Simulation summary

We ran r2SCAN+rVV10 on Be-Sn co-doped h-BN-like GaN (8.33% Be, 8.33% Sn of cation sites), constrained to be planar (fully relaxed, single Ga40Be4Sn4N48 SQS) and found that its average effective coordination number of N is 3.3 and its mean interatomic distance from N to its bonded neighbors is 1.915 Å.